r²SCAN gives boron phosphide in F-43m (sheared along [11-2] on (111), cell otherwise free to relax) a change in volume when sheared to 42% strain of -2.2 %, a change in volume when sheared to 45.5% strain of -2.2 %, a change in volume when sheared to 46.4% strain of -1.8 % and a change in volume when sheared to 47.2% strain of -0.5 %. r²SCAN gives BeO in P63mc (wurtzite structure, in shear on (0001) along [1-100], other stresses relaxed) a change in volume when sheared to 21% strain of 0.1 %, a change in volume when sheared to 24.5% strain of 0.0 %, a change in volume when sheared to 28% strain of -0.1 % and a change in volume when sheared to 31.5% strain of -0.5 %. r²SCAN predicts that trimolybdenum silicide in Pm-3n (Cr3Si structure, under uniaxial tensile stress along [110]) has a volume strain ε_V in tension at ε = 15% of 6.4 % and a volume strain ε_V in tension at ε = 17.5% of 7.3 %. r²SCAN gives tungsten carbide in P-6m2 (WC-type, uniaxial compression along [10-10], other stress components relaxed) (remark: past the first instability in r2SCAN) a relative volume change at 16% compressive strain of -6.9 %, a relative volume change at 17% compressive strain of -6.9 % and a relative volume change at 18% compressive strain of -6.5 %.